Calculated properties

According to LDA, ordered In₀.₂₅Al₀.₇₅Sb₀.₅P₀.₅ (P3m1, No. 156) (uniaxially strained by +1.5% along [1-100]) has a ΔE vs. the undeformed cell of 1.586 meV per atom and a uniaxial tensile stress (negative in compression) of 1.315 GPa.